DFT results

Q: What does r²SCAN give for a-Al₂O₃ covered by V₃Pt (remark: a learned potential made the glass; this method failed a lab check: effective work function on HfO₂)?
A: The Φ_m,eff is 4.325 eV.

Task: estimate the r²SCAN result for a-Al₂O₃ covered by crystalline Sr (remark: a learned potential made the glass; this method failed its lab check).
Answer: Φ_m,eff 3.245 eV

Q: What does r²SCAN give for YZr on amorphous Al2O3 (remark: a learned potential made the glass; this method failed a lab check: effective work function on HfO₂)?
A: The Φ_m,eff is 3.300 eV.

Q: What does r²SCAN give for a-HfSiO₄ covered by Sb₃Sc (remark: a learned potential made the glass; this method failed a lab check: effective work function on HfO₂)?
A: The Φ_m,eff is 3.962 eV.

Task: estimate the r²SCAN result for largely disordered LaRe on amorphous ZrO2 with 7 O/nm² between them (remark: a learned potential made the glass; this method failed its lab check).
Answer: Φ_m,eff 3.411 eV

Q: What does r²SCAN give for crystalline MoTi on amorphous HfSiO4 with 7 O/nm² between them (remark: a learned potential made the glass; this method failed its lab check)?
A: The Φ_m,eff is 4.279 eV.

Task: estimate the r²SCAN result for a-HfSiO₄ covered by Zr₃Nb (remark: a learned potential made the glass; this method failed a lab check: effective work function on HfO₂).
Answer: Φ_m,eff 3.901 eV

Q: What does r²SCAN give for a-HfO₂ covered by crystalline IrNi, with 4.5 interfacial O atoms per nm² (remark: a learned potential made the glass; this method failed its lab check)?
A: The Φ_m,eff is 5.377 eV.

Q: What does r²SCAN give for a-HfO₂ covered by CoTl (remark: a learned potential made the glass; this method failed a lab check: effective work function on HfO₂)?
A: The Φ_m,eff is 3.946 eV.

Task: estimate the r²SCAN result for a-Al₂O₃ covered by crystalline Nb₃Tl, with 4.5 interfacial O atoms per nm² (remark: a learned potential made the glass; this method failed its lab check).
Answer: Φ_m,eff 4.366 eV

Q: What does r²SCAN give for a-HfO₂ covered by crystalline TaZrC₂, with 4.5 interfacial O atoms per nm² (remark: a learned potential made the glass; this method failed its lab check)?
A: The Φ_m,eff is 3.598 eV.

Q: What does r²SCAN give for a-Al₂O₃ covered by largely disordered LuNi (remark: a learned potential made the glass; this method failed its lab check)?
A: The Φ_m,eff is 3.088 eV.

Q: What does r²SCAN give for a-ZrO₂ covered by GaW (remark: a learned potential made the glass; this method failed a lab check: effective work function on HfO₂)?
A: The Φ_m,eff is 4.022 eV.

Q: What does r²SCAN give for a-Al₂O₃ covered by largely disordered AlSr (remark: a learned potential made the glass; this method failed its lab check)?
A: The Φ_m,eff is 3.173 eV.

Q: What does r²SCAN give for largely disordered PbTa on amorphous ZrO2 with 7 O/nm² between them (remark: a learned potential made the glass; this method failed its lab check)?
A: The Φ_m,eff is 4.217 eV.

Q: What does r²SCAN give for a-Al₂O₃ covered by largely disordered Ba₃Be, with 4.5 interfacial O atoms per nm² (remark: a learned potential made the glass; this method failed its lab check)?
A: The Φ_m,eff is 3.218 eV.

Q: What does r²SCAN give for a-HfSiO₄ covered by largely disordered HfPt, with 7 interfacial O atoms per nm² (remark: a learned potential made the glass; this method failed its lab check)?
A: The Φ_m,eff is 4.214 eV.

Task: estimate the r²SCAN result for a-HfO₂ covered by AlZr (remark: a learned potential made the glass; this method failed a lab check: effective work function on HfO₂).
Answer: Φ_m,eff 3.465 eV

Task: estimate the r²SCAN result for a-SiO₂ covered by Ni₃La (remark: a learned potential made the glass).
Answer: Φ_m,eff 3.343 eV and vacuum work function of the electrode cleaved from the insulator 2.389 eV

Q: What does r²SCAN give for a-Al₂O₃ covered by Ag₃Os (remark: a learned potential made the glass; this method failed a lab check: effective work function on HfO₂)?
A: The Φ_m,eff is 4.146 eV.

Q: What does r²SCAN give for a-SiO₂ covered by Ir₃Tc (remark: a learned potential made the glass)?
A: The Φ_m,eff is 4.730 eV, the vacuum work function of the electrode cleaved from the insulator is 4.946 eV and the work per unit area to separate the interface without relaxation is 0.736 J/m2.

Q: What does r²SCAN give for crystalline Hf3Zr on amorphous HfSiO4 with 4.5 O/nm² between them (remark: a learned potential made the glass; this method failed its lab check)?
A: The Φ_m,eff is 3.919 eV.

Q: What does r²SCAN give for a-HfSiO₄ covered by largely disordered La (remark: a learned potential made the glass; this method failed its lab check)?
A: The Φ_m,eff is 3.531 eV.

Q: What does r²SCAN give for a-ZrO₂ covered by crystalline AlCr, with 4.5 interfacial O atoms per nm² (remark: a learned potential made the glass; this method failed its lab check)?
A: The Φ_m,eff is 3.676 eV.